{"formula": "Y3Ga5O12 (yttrium gallium oxide)", "sg": "Ia-3d", "xc": "r2SCANh", "calculated band gap [eV]": 5.22, "experiment": "band gap 6.6 eV (garnet, 298 K)"}
{"formula": "H3O4P", "sg": "P21/c", "xc": "HSE06", "calculated band gap [eV]": 7.85}